Calculated properties

Pt2Si on a Si(110) substrate, with B segregated at the interface by r²SCAN with HSE06 band edges (remark: this method failed its lab check) → Schottky barrier height for electrons 0.92 eV, Schottky barrier height for holes 0.20 eV